crystal	space group	case	functional	electronic DOS in a window of about ±0.4 eV centered on the Fermi energy [states/eV per atom]
Ba4Mg3	Cmmm	-	DFT (LDA)	1.223
(100) Y$_{3}$GeC surface	Cmcm	7.4 Å thick film	r2SCAN+SOC	0.496
Zr$_{4}$AlC$_{2}$Sb	P$\bar{6}$m2	-	optB88-vdW	0.426
ZrRh8Sb2	Immm	-	DFT-HSE06	0.516